Simulation summary

According to r2SCAN, MgAu6 (P4/mmm) has a DOS near EF (about ±0.4 eV) of 0.266 states/eV per atom. At the BEEF-vdW level, alpha-Ti3AlC2 shows a DOS near EF (about ±0.4 eV) of 0.331 states/eV per atom. At the r2SCAN level, NbIrCo4 (F-43m) shows a DOS near EF (about ±0.4 eV) of 0.961 states/eV per atom, a spin polarisation of the electronic states near the Fermi level of -59.77 % and a maximum local spin moment of 1.946 μ_B. At the LDA level, a neutral Zr_La center in La6ZrO12 (R-3) (38-atom cell) shows a DOS near EF (about ±0.4 eV) of 0.925 states/eV per atom. According to r2SCAN+rVV10, a neutral V_La center in LaCoAs2 (P4/nmm) (32-atom cell) has a DOS near EF (about ±0.4 eV) of 0.557 states/eV per atom, a spin polarisation of the electronic states near the Fermi level of 5.65 %, a net magnetic moment of the simulation cell (spin only) of 6.638 μ_B and a maximum local spin moment of 0.872 μ_B. According to mBEEF, Cu substituting for Mg (next to 4 Ir, 4 Mg and 3 Si) in Mg3Ir2ZnSi2 (P3m1) (1 in 12) has a DOS near EF (about ±0.4 eV) of 0.304 states/eV per atom. According to r2SCAN-L, a Se_S center in rock salt ScS (Fm-3m) (12.5% Se) has a DOS near EF (about ±0.4 eV) of 0.520 states/eV per atom. According to r2SCAN, Mg5Pd (P31m) has a DOS near EF (about ±0.4 eV) of 0.363 states/eV per atom. According to rVV10, Ta substituting for Hf (site 1 of 3) in Hf3Ti2Se9Te (P3m1) (1 in 9) has a DOS near EF (about ±0.4 eV) of 0.335 states/eV per atom. According to AM05, Sr5CaZn6 (Cmmm) has a DOS near EF (about ±0.4 eV) of 0.627 states/eV per atom. According to r2SCAN+rVV10, Mg2CuNiGe2 (Ibam) has a DOS near EF (about ±0.4 eV) of 0.429 states/eV per atom. At the LDA level, Nb12Al13Co (P2/m) (far pair) shows a DOS near EF (about ±0.4 eV) of 0.607 states/eV per atom. At the r2SCAN+D3(BJ) level, a Zn_Mg center (next to 1 Ca and 11 Mg) in CaMg8 (I4/mmm) (1 in 24) shows a DOS near EF (about ±0.4 eV) of 0.435 states/eV per atom. According to PBEsol, a Zn_Ga center (5-fold site) in Sr2Pd4AuGa3 (P-4m2) (6.67% Zn) has a DOS near EF (about ±0.4 eV) of 0.445 states/eV per atom. According to PBEsol, a neutral V_Pd center (site 1 of 3) in Yb3Pd4 (R-3) (28-atom cell) has a DOS near EF (about ±0.4 eV) of 7.146 states/eV per atom. According to r2SCAN, a neutral Si_P center in NiSiP2 (P-4m2) (32-atom cell) has a DOS near EF (about ±0.4 eV) of 0.387 states/eV per atom.